First-principles data

Crystal; Symmetry; Case; Functional; Result
Ag1 Rh1; Pm-3m, no. 221; -; PBEsol+DMFT; "long-time d-shell moment in the paramagnet (maximum over sites) 0.410 μ_B; largest instantaneous d-shell magnetic moment 1.279 μ_B; mass enhancement factor 1.475"
Zr3RhAl3Ge2; P-62m; -; PBEsol+DMFT; "long-time d-shell moment in the paramagnet (maximum over sites) 0.054 μ_B; largest instantaneous d-shell magnetic moment 1.141 μ_B; mass enhancement factor 1.008"
MnCu4In; F-43m; -; PBEsol+DMFT; "long-time d-shell moment in the paramagnet (maximum over sites) 3.687 μ_B; largest instantaneous d-shell magnetic moment 3.793 μ_B"
Co2 Fe2 Ni1 Pt3; Fmmm, no. 69; -; PBEsol+DMFT; "long-time d-shell moment in the paramagnet (maximum over sites) 2.637 μ_B; largest instantaneous d-shell magnetic moment 2.854 μ_B"
NbIrLi; P-62m; -; PBEsol+DMFT; "long-time d-shell moment in the paramagnet (maximum over sites) 0.140 μ_B; largest instantaneous d-shell magnetic moment 1.757 μ_B; mass enhancement factor 1.094"
C1 N2 Ni1; R-3m, no. 166; -; PBEsol+DMFT; "long-time d-shell moment in the paramagnet (maximum over sites) 1.789 μ_B; largest instantaneous d-shell magnetic moment 1.850 μ_B"
F4 Nb1; P2_1/c, no. 14; on the lattice of VF4; PBEsol+DMFT; "long-time d-shell moment in the paramagnet (maximum over sites) 0.948 μ_B; largest instantaneous d-shell magnetic moment 1.372 μ_B"
CuTi2SbP2; Pmm2; -; PBEsol+DMFT; "long-time d-shell moment in the paramagnet (maximum over sites) 0.218 μ_B; largest instantaneous d-shell magnetic moment 1.642 μ_B; mass enhancement factor 1.157"